Computed values

[r²SCAN+D3(BJ)] triclinic Li4H16As3PC4O12 [#1] (remark: doubtful: the cell isn't fully relaxed): cell volume per atom = 10.2 Å^3/atom
[HSE06] HfTi3Ge2Si6 [C2], As substituting for Ge (10-fold site), 1 in 6: DOS near EF (about ±0.4 eV) = 0.260 states/eV per atom
[PBEsol] WPt2Ni2 [C2/m], (100) surface, 9.0 Å film: DOS near EF (about ±0.2 eV) = 0.895 states/eV per atom
[r2SCAN] cubic magnesium peroxide (MgO2) [#205], Se_O, 1 of 32 replaced: substitution energy E_sub = 3.36 eV
[r2SCAN] MnFeAl2, (110)-oriented slab, ~8 Å thick, outermost Al replaced by V (remark: doubtful): DOS near EF (about ±0.2 eV) = 0.571 states/eV per atom, spin polarisation near the Fermi level = -38.69 %, largest atomic spin magnetic moment = 3.733 Bohr magnetons
[r²SCAN+rVV10] tetragonal K5AuO2Te [#123] (remark: doubtful: it includes the strain energy of another functional's geometry): E_f = -1.23 eV atom⁻¹
[LDA] triclinic Cu2C3S3 [#2]: DOS near EF (about ±0.4 eV) = 0.240 states/eV per atom
[PBEsol] Mg2VO4 [Fd-3m], Pt substituting for Mg, 1 in 8: lattice parameter a = 8.400 Å, change in average atomic volume = 2.482 %
[r²SCAN+SOC] orthorhombic BaAgSi [#71], (100) facet, 8.9-Å-thick slab: vacuum work function = 3.08 eV
[r2SCAN] cubic TaIrZn2 [#216], Cu_Zn (next to 4 Ir and 4 Zn), 1 of 16 replaced: substitution energy E_sub = 0.57 eV
[PBEsol] orthorhombic CdHgZn3Se5 [#44], (100) facet, 4.1-Å-thick slab: electron affinity (EA) = 3.77 eV
[r²SCAN+rVV10] V2Mn3CoSi2 [R3m]: DOS near EF (about ±0.4 eV) = 0.344 states/eV per atom
[AM05] rhombohedral KMg2Cd2As3 [#166], V_K^{0}, 32-site supercell, all Δμ = 0 relative to the elemental phases (remark: doubtful: it includes the strain energy of another functional's geometry): defect formation energy = 2.06 eV
[r2SCAN] cubic PtBiS [#198], (001) facet, 9.4-Å-thick slab: γ_surf = 0.44 J/m^2
[OFR2] monoclinic HfTiGe2O8 [#8], Ti_Ge^{0} (site 2 of 2), 36-atom supercell: calculated largest gap near EF = 2.969 eV, calculated energy gap between occupied and unoccupied states = 2.969 eV
[PBEsol] Mg2Hg4MnZnTe8 [I-42m]: largest atomic spin magnetic moment = 4.242 Bohr magnetons, MgHg2ZnTe4–MgHg2MnTe4 mixing energy (P-4m2 endmembers as reference) = -3.295 meV atom⁻¹
[HSEsol] Ir4Zn5 [I4/mmm], (110) surface, 16.9 Å film: calculated energy band gap = 0.00 eV
[PBEsol] Ag2CuZn3 [Cmmm], (010) surface, 12.6 Å film: DOS near EF (about ±0.2 eV) = 0.278 states/eV per atom
[MACE-MPA-0 (machine-learned potential)] SrRh2Zn2 [I4/mmm] (remark: without LO-TO splitting): ω_max(Γ) = 173 cm-1
[PBEsol] VNi5, (110)-oriented slab, approximately 9 Å thick, {311} in cubic notation, with cobalt replacing the outermost nickel (remark: doubtful): vacuum work function = 4.67 eV
[HSE06] monoclinic VHf2Se4S2 [#12]: net magnetic moment μ = 0.11 μB per atom
[PBEsol] MgRh4Ge6 [I-42m], (001) surface, 13.6 Å film: DOS near EF (about ±0.2 eV) = 0.350 states/eV per atom
[r2SCAN] cubic cesium hexafluoroplatinate(IV) (Cs2PtF6) [#225], (110) facet, 6.3-Å-thick slab: calculated direct band gap = 3.255 eV
[r2SCAN] tetragonal SrRuGe3 [#107]: lattice parameter a = 4.477 Å, c = 10.13 Å, density = 6.650 g/cm3, average nearest-neighbour interatomic distance = 2.592 Å, minimum distance between any two atoms = 2.379 Å